First-principles data

K3Ta3O6(BO3)2 in P-62m / DFT-r2SCAN / net magnetic moment 0.0 μB per atom
ScNi3Ga2 intermetallic in C2/m / DFT-r2SCAN / net magnetic moment 0.0 μB per atom
PbZrS3 in Pnma / HSE06+D3 / net magnetic moment 0.0 μB per atom
Pb16HfTi7O32 (lead hafnium titanium oxide) in Cm / r2SCANh / net magnetic moment 0.0 μB per atom
Ta5Sb4 (tantalum antimonide) in I4/m / r2SCAN+rVV10 / net magnetic moment 0.0 μB per atom
Li4Ce3Ge4 (lithium cerium germanide) in Immm / r2SCAN+rVV10 / net magnetic moment 0.0 μB per atom
Ca13Rh2 intermetallic in P-1 / r2SCAN+rVV10 / net magnetic moment 0.0 μB per atom
Nb2PtTe6 in C2/m / vdW-DF-cx / net magnetic moment 0.0 μB per atom